Computed values

crystal  space group  system  expt.  method  calculated band gap [eV]
InAg₂Au₆(010) surface  C2/m  4.2 Å thin film  -  PBEsol  0.00
Cu₄Y₃Si₄  Immm  -  -  r2SCAN  0.00
GaAl₃InBP₆  Cm  -  -  HSEsol  1.44
Ir2NiGe4  C2/m  -  -  HISS  0.00
VTiHf₂Te₈  C2/m  -  -  HSE06+D3(BJ)  0.00
PdHfSi  P2₁/m  -  -  PBEsol  0.00
Al₃AuY₄(110) surface  P4/mmm  12.6 Å thin film  -  r2SCAN+SOC  0.00
Rb2CuAuCl2Br4  I4/mmm  (100) surface, 7.4 Å film  -  HSE06  1.58
NiAs-type MgSe  -  -  MgSe (zinc blende, F-43m): band gap = 4.05 eV (300 K)  r2SCAN  3.13
In₃Ti₃Sc(0001) surface  P6₃/m  9.4 Å thin film  -  HSE06  0.00
LuLiSe₂  R3̄m  -  -  HSE06  2.50
PtSnO₄(100) surface  Cmmm  6.5 Å thin film  -  BEEF-vdW  0.21